{"formula": "ordered Li3Pb2Ta0.5Nb0.5N4", "sg": "C2, monoclinic", "xc": "PET-MAD-S 1.6 (machine-learned potential)", "remark": "without LO-TO splitting", "highest-frequency Γ mode without LO–TO splitting [cm-1]": 837}
{"formula": "CaLaCo4Ge4", "sg": "P4/mmm", "xc": "PET-OMat-S (machine-learned potential)", "volume per atom [Å3/atom]": 16.9}
{"formula": "B19 VPt", "case": "+3.6% [100] uniaxial strain", "xc": "TM", "mean Fermi speed [10⁵ m/s]": 3.042, "strain energy Es [meV/atom]": 22.70, "stress along the uniaxial loading direction (positive for tension) [GPa]": 13.34}
{"formula": "VPd7", "sg": "Fm-3m, cubic", "xc": "PBEsol", "calculated band gap [eV]": 0.00}
{"formula": "URhIn", "sg": "P-62m, hexagonal", "case": "(0001) biaxial strain, ε = +0.5%", "xc": "PBEsol+SOC", "total magnetic moment per atom [Bohr magnetons per atom]": 0.49}
{"formula": "ordered Sr0.5Ca0.5PdO3", "sg": "Amm2, orthorhombic", "case": "-2.4% [010] uniaxial strain", "xc": "MACE-MPA-0 (machine-learned potential)", "strain energy Es [meV/atom]": 4.693, "stress along the uniaxial loading direction (positive for tension) [GPa]": -5.156}
{"formula": "ordered LiGa0.5Al0.5Se0.75S1.25", "sg": "P1, triclinic", "xc": "PBEsol", "volume per atom [Å3/atom]": 21.1}
{"formula": "Hf2Co", "sg": "I4/mcm, tetragonal", "xc": "PET-OMat-S (machine-learned potential)", "ΔEf [eV atom⁻¹]": -0.31}
{"formula": "Sb3Se2S2", "sg": "C2/m, monoclinic", "xc": "r2SCAN", "volume per atom [Å3/atom]": 29.3}
{"formula": "Ba7Y3C2", "sg": "Cmmm, orthorhombic", "case": "lattice parameters set to Ba7Y3O2 values", "xc": "PBEsol", "DOS near EF (about ±0.4 eV) [states/eV per atom]": 1.731}
{"formula": "FePd2Ni", "sg": "P2/m, monoclinic", "case": "under an applied pressure of 8 GPa", "xc": "PBEsol+DMFT", "calculated band gap [eV]": 0.00}
{"formula": "Y2FeO4", "sg": "I4/mmm, tetragonal", "case": "under an applied pressure of 4 GPa", "xc": "BEEF-vdW", "DOS near EF (about ±0.2 eV) [states/eV per atom]": 0.307, "spin polarization ratio near the Fermi energy [%]": -64.27, "largest single-site spin moment (m_max) [μB]": 2.304}
{"formula": "C4H7I2NS2", "sg": "Cc", "xc": "LDA", "calculated band gap [eV]": 2.13}
{"formula": "RhAlCu2", "sg": "Pmm2, orthorhombic", "case": "(001) biaxial strain, ε = -1%", "xc": "r2SCAN", "longest Rh–neighbour distance in the first coordination sphere [angstrom]": 2.750, "perpendicular strain ε⊥ along the (001) normal [%]": 0.925}
{"formula": "Sc3Sb2Te", "sg": "P63/mmc", "xc": "MACE-MPA-0 (machine-learned potential)", "B0 [GPa]": 63}
{"formula": "In4Ga2N3As3", "sg": "P3m1, trigonal", "case": "(0001) biaxial strain, ε = +0.75%", "xc": "r2SCAN", "DOS near EF (about ±0.4 eV) [states/eV per atom]": 0.116, "strain energy Es [meV/atom]": 1.019, "mean in-plane normal stress in the tension-positive convention [GPa]": 1.110}